Computed values

Compound  Case  Functional  Remark  Result
polar orthorhombic (Pca21) HfO2 with Al on 12.5% of the cation sites and compensating vacancies on 3.12% of the O sites  -2% biaxially strained (111) film, disorder represented by a single Hf28Al4O62 SQS, concerted polarization flip along the tetragonal pathway  GGA-PBEsol  not checked against measurements; a more distorted form of the stress-free polar phase is lower; the tetragonal structure is distorted  polarisation switching barrier 14.0 meV per formula unit; energy difference between the reversed and initial states at fixed dopant positions -4.6 meV per formula unit; Ps along c (ΔP/2) 41.9 μC/cm²
wurtzite GaN with Zn on 4.17% of the cation sites and Sn on 4.17% of the cation sites  stress-free, one quasi-random Ga44Zn2Sn2N48 cell, lowest unconstrained path found for polarization reversal in 48 formula units  r2SCAN+rVV10  not checked against measurements  polarisation switching barrier 115.2 meV per formula unit